DFT results

At the LDA level, MgZnO2 (space group No. 156) (12% unlike-species pairs, P3m1 ordering) shows an energy relative to the P3m1 ordering with 38% unlike pairs of 5.420 meV/atom.